WC gives the (001) surface of rutile MnF2 (P42/mnm) (5.0 Å film) (remark: not the ground state) a magnetic moment per atom of 1.67 Bohr magnetons per atom.
SCAN gives the anti-CdCl2-type cesium oxide(11-20) surface (8.2-Å-thick slab) an ionisation energy of 2.02 eV.